A W atom (bonded to 5 Cl, and to O of the surface) of intact adsorbed WCl5 on O(2×2)/Ru(0001) surface with hcp-site O at 1/4 ML coverage (0.99 nm⁻² coverage) was studied in RPBE ΔSCF on r²SCAN+rVV10 geometries (remark: not checked against measurements; about the mean of a spin-split line; less sure for a transition metal in a compound), where its core-level W 4f7/2 binding-energy shift (relative to W bonded to 6 F in gaseous WF6, after adding the adsorbate-free surface's work function) equals -7.85 eV.
Within r²SCAN ΔSCF on r²SCAN+rVV10 geometries, a W atom (in C10H24N3O3W; bonded to 3 N, and to O of the surface) of the adsorbed product of the step O-W(NtBu)2(NMe2)* + O3 → O-W(NtBu)2(NMeCH2-OOOH)* (earlier: W(NtBu)2(NMe2)2 binds at O-H and loses NMe2 as HNMe2) on OH-terminated α-cristobalite SiO2(101) bearing 4.9 single Si–OH groups per square nanometer (0.61 nm⁻² coverage) (remark: not checked against measurements; the product may have lower forms; less sure for a transition metal in a compound) is found to have a core-level W 4f7/2 binding-energy shift (relative to W bonded to 4 N in gaseous W(NtBu)2(NMe2)2) of 1.17 eV, an initial-state part of the W 4f7/2 shift (relative to W bonded to 4 N in gaseous W(NtBu)2(NMe2)2) of 1.65 eV and a final-state (screening) part of the W 4f7/2 shift (relative to W bonded to 4 N in gaseous W(NtBu)2(NMe2)2) of -0.48 eV.
Within PBEsol ΔSCF on r²SCAN+rVV10 geometries, a W atom (in Cl3W; bonded to 3 Cl, and to 4 Rh of the surface) of the adsorbed product of the step WCl4* → WCl3* + Cl* (earlier: WCl5 dissociates at its bond to Cl) on pristine rhodium (111) substrate (1.01 nm⁻² coverage) (remark: not checked against measurements; the product may have lower forms; less sure for a transition metal in a compound) is found to have a core-level W 4f7/2 binding-energy shift (relative to W bonded to 6 F in gaseous WF6, after adding the adsorbate-free surface's work function) of -7.59 eV.
A W atom (in Cl4W; bonded to 4 Cl, and to 4 W of the surface) of reacted WCl6 (split into Cl4W (on W) and 2 × Cl (on W)) on pristine tungsten (110) substrate (0.88 nm⁻² coverage) was studied in RPBE ΔSCF on r²SCAN+rVV10 geometries (remark: not checked against measurements; other products may be lower; less sure for a transition metal in a compound), where its core-level W 4f7/2 binding-energy shift (relative to W bonded to 6 Cl in gaseous WCl6, after adding the adsorbate-free surface's work function) equals -6.32 eV.
A W atom (bonded to 4 N, and to 3 N of the surface) of intact adsorbed W(NtBu)2(NMe2)2 on bare (0001) β-Si3N4 (0.67 nm⁻² coverage) was studied in r²SCAN ΔSCF on r²SCAN+rVV10 geometries (remark: not checked against measurements; the surface is metastable, as it has a lower form; partly dissociated, with a bond stretched by over 18%; less sure, as electrons probably drifted into a level that the hole pulls down; less sure for a transition metal in a compound), where its core-level W 4f7/2 binding-energy shift (relative to W bonded to 4 N in gaseous W(NtBu)2(NMe2)2) equals 1.91 eV and its final-state (screening) part of the W 4f7/2 shift (relative to W bonded to 4 N in gaseous W(NtBu)2(NMe2)2) equals -1.53 eV.
A W atom (bonded to 5 Cl, and to 3 Ir of the surface) of intact adsorbed WCl5 on pristine iridium (111) substrate (0.98 nm⁻² coverage) was studied in r²SCAN ΔSCF on r²SCAN+rVV10 geometries (remark: not checked against measurements; about the mean of a spin-split line; less sure for a transition metal in a compound), where its core-level W 4f7/2 binding-energy shift (relative to W bonded to 6 F in gaseous WF6, after adding the adsorbate-free surface's work function) equals -7.87 eV, its initial-state part of the W 4f7/2 shift (relative to W bonded to 6 F in gaseous WF6, after adding the adsorbate-free surface's work function) equals -3.63 eV and its final-state (screening) part of the W 4f7/2 shift (relative to W bonded to 6 F in gaseous WF6, after adding the adsorbate-free surface's work function) equals -4.24 eV.
A W atom (bonded to 5 Cl, and to 3 Cu of the surface) of intact adsorbed WCl5 on pristine copper (111) substrate (1.14 nm⁻² coverage) was studied in r²SCAN ΔSCF on r²SCAN+rVV10 geometries (remark: not checked against measurements; may be in another magnetic state; less sure for a transition metal in a compound), where its core-level W 4f7/2 binding-energy shift (relative to W bonded to 6 F in gaseous WF6, after adding the adsorbate-free surface's work function) equals -9.69 eV, its initial-state part of the W 4f7/2 shift (relative to W bonded to 6 F in gaseous WF6, after adding the adsorbate-free surface's work function) equals -4.26 eV and its final-state (screening) part of the W 4f7/2 shift (relative to W bonded to 6 F in gaseous WF6, after adding the adsorbate-free surface's work function) equals -5.43 eV.